Within r²SCAN+rVV10, the corundum-type Al$_2$O$_3$(0001)–Ag(001) interface (remark: this method failed a lab check: a work of adhesion's change between two substrates) is found to have an ideal work of separation of 0.96 J/m2, a work of adhesion (capped at twice the metal surface energy) of 0.96 J/m2 and a contact angle of 105 deg. In the lab, Ag on Al2O3 shows a work of adhesion of 0.325 J/m² (liquid metal, sessile drop).
Within r²SCAN+rVV10, Pm-3m Ni3Ge(111) on P41212 TeO2(101) is found to have a minimum interfacial distance of 1.98 angstrom and an interface dipole of 0.45 eV.
Within r²SCAN+rVV10, a Ba$_2$NF(10$\bar{1}$4) [R$\bar{3}$m]/Mg$_2$NF(001) [I4$_1$/amd] stack is found to have an ideal work of separation of 1.33 J/m2, a minimum interfacial distance of 2.05 angstrom and an interface dipole of -1.19 eV.
Within r²SCAN with hybrid band edges, a-Al$_{0.6}$Zr$_{0.4}$O$_{1.46}$N$_{0.16}$ deposited on InAs (remark: a learned potential made the glass; this method failed its lab check) is found to have a ΔE$_c$ (barrier for electrons) of 3.157 eV and a ΔE$_v$ (barrier for holes) of 2.363 eV.